First-principles data

| formula | functional | shortest distance to an Al atom at the transition state of the lowest-barrier hop [Å] | elevation above the unadsorbed surface's outermost atom at the activated state of the easiest hop [Å] | unsigned Hirshfeld spin moment of the adatom in the transition state for the easiest hop [μ_B] |
|---|---|---|---|---|
| a single Ta adatom on Al(111) under 3% of biaxial tension | r2SCAN+rVV10 | 2.49 | 1.69 | 1.26 |